{"compound": "PdBi2", "space_group": "P31m", "method": "WC", "mean density of states in a window of roughly ±0.2 eV centred on EF [states/eV per atom]": 0.425}
{"compound": "CuNiCo2", "space_group": "Pmm2, orthorhombic", "system": "-3.6% biaxial strain in the (001) plane", "method": "PW91", "mean density of states in a window of roughly ±0.2 eV centred on EF [states/eV per atom]": 1.002, "average vF [10⁵ m/s]": 2.586, "spin polarisation of the electronic states near the Fermi level [%]": -67.51, "largest atomic spin magnetic moment [μB]": 1.583}
{"compound": "MnP-type FeP", "system": "-3% biaxial strain in the (010) plane", "method": "GGA-PBE", "remark": "doubtful", "mean density of states in a window of roughly ±0.2 eV centred on EF [states/eV per atom]": 0.497, "strain energy Es [meV/atom]": 27.54}
{"compound": "hcp Tc", "space_group": "P63/mmc, hexagonal", "system": "at 5 GPa", "method": "GGA-PBEsol", "mean density of states in a window of roughly ±0.2 eV centred on EF [states/eV per atom]": 0.985, "average vF [10⁵ m/s]": 5.459, "melting temperature [K]": 2596, "experimental value": "Tc (hcp, P63/mmc) at ambient pressure: melting point = 2445 K"}
{"compound": "FeNi2Ge", "space_group": "P4/mmm", "system": "-2% biaxial strain in the (001) plane", "method": "r²SCAN", "remark": "not the ground state", "mean density of states in a window of roughly ±0.2 eV centred on EF [states/eV per atom]": 0.565, "average vF [10⁵ m/s]": 3.893, "spin polarisation of the electronic states near the Fermi level [%]": -0.86, "largest atomic spin magnetic moment [μB]": 2.628}
{"compound": "Ir2PtNiSi4", "space_group": "Pm", "method": "GGA-PBE", "mean density of states in a window of roughly ±0.2 eV centred on EF [states/eV per atom]": 0.192}
{"compound": "SiC", "space_group": "I-4m2", "system": "+2% biaxial strain in the (001) plane", "method": "PBE+D3(BJ)-ATM", "mean density of states in a window of roughly ±0.2 eV centred on EF [states/eV per atom]": 0.249, "average in-plane normal stress (+ tensile, − compressive) [GPa]": 3.293}
{"compound": "NiPdSi2", "space_group": "P21/m", "system": "on the lattice of NiPdGe2", "method": "GGA-PBE", "mean density of states in a window of roughly ±0.2 eV centred on EF [states/eV per atom]": 0.360}
{"compound": "TaYSe4", "space_group": "P-4m2, tetragonal", "method": "LDA", "remark": "doubtful", "mean density of states in a window of roughly ±0.2 eV centred on EF [states/eV per atom]": 0.187}
{"compound": "B2 MoW", "method": "MS2", "mean density of states in a window of roughly ±0.2 eV centred on EF [states/eV per atom]": 0.491, "average vF [10⁵ m/s]": 6.324}
{"compound": "WVC2", "space_group": "Pmm2", "method": "GGA-PBEsol", "mean density of states in a window of roughly ±0.2 eV centred on EF [states/eV per atom]": 0.725, "average vF [10⁵ m/s]": 3.023}
{"compound": "BiCuSe2", "space_group": "Pmmn, orthorhombic", "system": "+2.4% biaxial strain in the (010) plane", "method": "PBE+D3(BJ)", "mean density of states in a window of roughly ±0.2 eV centred on EF [states/eV per atom]": 0.269, "strain energy Es [meV/atom]": 6.663}
{"compound": "GeNiSi", "space_group": "F-43m, cubic", "method": "WC", "mean density of states in a window of roughly ±0.2 eV centred on EF [states/eV per atom]": 0.343, "average vF [10⁵ m/s]": 7.703}
{"compound": "Fe2BaP2", "space_group": "I4/mmm, tetragonal", "system": "-2% biaxial strain in the (100) plane", "method": "GGA-PBEsol", "mean density of states in a window of roughly ±0.2 eV centred on EF [states/eV per atom]": 0.491, "strain energy Es [meV/atom]": 8.331, "average in-plane normal stress (+ tensile, − compressive) [GPa]": -3.876}
{"compound": "SnCuO2", "space_group": "P4mm, tetragonal", "method": "LDA", "remark": "doubtful", "mean density of states in a window of roughly ±0.2 eV centred on EF [states/eV per atom]": 0.408, "average vF [10⁵ m/s]": 3.453}
{"compound": "HgGa", "space_group": "Aem2", "system": "on the lattice of InGa", "method": "revPBE", "remark": "doubtful", "mean density of states in a window of roughly ±0.2 eV centred on EF [states/eV per atom]": 0.415}
{"compound": "InNb2C MAX phase", "space_group": "P63/mmc, hexagonal", "method": "GGA-PBEsol", "mean density of states in a window of roughly ±0.2 eV centred on EF [states/eV per atom]": 0.439}
{"compound": "W3Mo", "space_group": "Fm-3m, cubic", "system": "-2% biaxial strain in the (001) plane", "method": "GGA-PBE", "remark": "doubtful: the k-mesh, or the interpolation on it, may be too coarse", "mean density of states in a window of roughly ±0.2 eV centred on EF [states/eV per atom]": 0.509, "average vF [10⁵ m/s]": 5.554}
{"compound": "NbTaS2Se2", "space_group": "P3m1, trigonal", "method": "r2SCAN+D3(BJ)-ATM", "mean density of states in a window of roughly ±0.2 eV centred on EF [states/eV per atom]": 0.820}
{"compound": "Ni5PtFeMn", "space_group": "Pmmm, orthorhombic", "method": "GGA-PBE", "mean density of states in a window of roughly ±0.2 eV centred on EF [states/eV per atom]": 0.705, "spin polarisation of the electronic states near the Fermi level [%]": -35.43, "largest atomic spin magnetic moment [μB]": 3.288}
{"compound": "HfZrN2", "space_group": "P-6m2", "method": "SCAN", "mean density of states in a window of roughly ±0.2 eV centred on EF [states/eV per atom]": 0.254}
{"compound": "TiS2", "space_group": "P63mc", "method": "LDA", "mean density of states in a window of roughly ±0.2 eV centred on EF [states/eV per atom]": 0.217}
{"compound": "SbGaNP", "space_group": "Pm, monoclinic", "system": "+0.75% uniaxial strain along [001]", "method": "GGA-PBEsol", "mean density of states in a window of roughly ±0.2 eV centred on EF [states/eV per atom]": 0.117, "strain energy Es [meV/atom]": 0.174, "uniaxial stress (tension positive) [GPa]": 0.412}
{"compound": "Ni3Fe5", "space_group": "C222, orthorhombic", "system": "+1% biaxial strain in the (001) plane", "method": "LDA", "mean density of states in a window of roughly ±0.2 eV centred on EF [states/eV per atom]": 0.836, "spin polarisation of the electronic states near the Fermi level [%]": -60.67, "largest atomic spin magnetic moment [μB]": 2.694}